First-principles data

the gas-phase dissociation RhBr(CO)2 → RhBr(CO) + CO
functional: ωB97M-V//ωB97X-D3(BJ)
remark: not checked against measurements
bond dissociation energy D_0: 1.64 eV

gas-phase dissociation In(CH2tBu)Cl2 → InCl2 + CH2tBu
functional: B2GP-PLYP-D3(BJ)//ωB97X-D3(BJ)
remark: not checked against measurements
bond dissociation energy D_0: 2.66 eV